Simulation summary

HfTiN2O [I4mm] by RPA@r²SCAN -> formation energy -2.06 eV/atom